First-principles data

| crystal | symmetry | case | functional | calculated band gap [eV] |
|---|---|---|---|---|
| (110) HfTi3Cu2 surface | P4mm | film 4.2 angstroms in thickness | PBEsol | 0.00 |